DFT results

Q: What does r2SCAN+rVV10 give for F-43m CuI(110) on P-4m2 AlInAs2(112) [zincblende (110)], fit 2?
A: The interfacial separation energy per unit area is 0.95 J m⁻², the min. cross-interface atomic distance is 2.31 Å and the interfacial dipole is -0.15 eV.

Task: estimate the r2SCAN+rVV10 with HSE06 band edges result for a ceria(111) [Fm-3m]/CaMg2As2(0001) [P-3m1] heterostructure.
Answer: ΔEv (CeO2 relative to CaMg2As2) -2.86 eV and ΔEc (CeO2 relative to CaMg2As2) -1.22 eV